Calculated properties

A Zn atom (bonded to 4 O; 3.55 Å from the defect) at an O vacancy holding one H (charge +1; as H on metal; the missing O was bonded to 2 In and 2 Zn; nearest metals Zn at 2.2 Å, Zn at 2.3 Å, In at 2.3 Å, In at 2.6 Å and In at 3.0 Å) in amorphous indium zinc oxide with an atomic In:Zn ratio of 2:1 was studied in HSE06 on r2SCAN geometries (remark: such values missed their lab check; a learned potential made the glass), where its C_Q(⁶⁷Zn) equals 8.2 MHz.
the reactant complex of the gas-phase ligand exchange TiH3I + SiH4 → TiH4 + SiH3I (singlet) was studied in r2SCAN-D4//ωB97X-D3(BJ) (remark: not checked against measurements), where its relative enthalpy ΔH at 298 K (isolated reactants taken as zero) equals -46.1 kJ/mol.
Within PBEsol on HSE06 geometries, Na substituting for Mg adjacent to a missing Mg atom in magnesium oxide (MgO) (charge -1, spin 1, about C2v symmetry, nucleus: Mg with 6 O at 2.04 to 2.15 Å, 2.15 Å from the atom with the most spin, mean of 4 alike) (remark: the isotropic part lacks core polarization) is found to have an A_iso(²⁵Mg) of 1.15 MHz and an anisotropic ²⁵Mg hyperfine coupling constant b (A∥ = a + 2b) of -0.06 MHz.
Within r2SCAN on r2SCAN+rVV10 geometries, a surface O atom (bonded to Hf, and to Hf of the adsorbate; 0.1 Å below the adsorbate-free surface's top heavy atom) beside the adsorbed product of the step O-H* + O-Hf(C5H5)(NMe2)2* → (O)2Hf(C5H5)(NMe2)* + HNMe2 (earlier: HfCp(NMe2)3 binds at O-H and loses NMe2 as HNMe2) on amorphous HfO2 surface at a coverage of 6.7 OH per nm² (θ = 0.84 nm⁻²) (remark: one small patch, and a learned potential made the glass; the product may have lower forms) is found to have an initial-state Bader charge of O (no core hole) of -1.20 e and a Bader charge of O with the core hole (hole charge included) of -0.72 e.